Calculated properties

[rev-vdW-DF2 on r2SCAN+rVV10 geometries] densified a-SiO2, one He atom, at one cell's bottleneck, in a ring of 8 Si and 8 O atoms, centred 1.91 Å from the nearest atom of the undisturbed glass, closest contact He to O 2.16 Å (remark: not checked against measurements; the glass is a bond-switching model): barrier to permeation (highest point of the easiest path through the glass, relative to the free gas) = 0.60 eV, barrier to diffusion (highest point of the easiest path through the glass, relative to the lowest site) = 0.65 eV